DFT results

Crystal; Space group; experiment; Method; Calculated band gap [eV]
CoK2H7; Imm2, no. 44; -; PBEsol; 2.62
SnBa2TeO6; R-3, no. 148; -; r2SCANh; 1.52
Ca2P2Se6; P21/c, no. 14; -; HSE06; 3.14
ZrS3; P21/m, no. 11; optical gap = 2.2 eV (ZrSe3 type, optical absorption); HSE06; 2.01